{"compound": "orthorhombic scandium monocarbide (ScC)", "space_group": "Pnma, #62", "method": "DFT (r2SCAN)", "Sc 3d orbital occupancy per atom": 1.8, "mean energy of the filled scandium 3d states measured from the Fermi level [eV]": -2.69, "C 2p orbital occupancy per atom": 3.4, "mean energy of the filled carbon 2p states measured from the Fermi level [eV]": -3.42}
{"compound": "hexagonal Ni4PtSn", "space_group": "P6/mmm, #191", "method": "DFT (r2SCAN)", "Sn 5p orbital occupancy per atom": 3.1, "mean energy of the filled tin 5p states measured from the Fermi level [eV]": -4.71}
{"compound": "triclinic C8H14N6S2Zn", "space_group": "P-1, #2", "method": "r²SCAN+rVV10", "H 1s orbital occupancy per atom": 0.6, "DOS-weighted average of E − E_VBM over occupied H 1s states [eV]": -5.91, "S 3p orbital occupancy per atom": 4.6, "DOS-weighted average of E − E_VBM over occupied S 3p states [eV]": -2.70}
{"compound": "rhombohedral Rh3PtZn4", "space_group": "R-3m, #166", "method": "DFT (r2SCAN)", "Rh 4d orbital occupancy per atom": 8.7, "mean energy of the filled rhodium 4d states measured from the Fermi level [eV]": -1.97, "Pt 5d orbital occupancy per atom": 9.3, "mean energy of the filled platinum 5d states measured from the Fermi level [eV]": -3.22, "Zn 3d orbital occupancy per atom": 10, "mean energy of the filled zinc 3d states measured from the Fermi level [eV]": -6.84}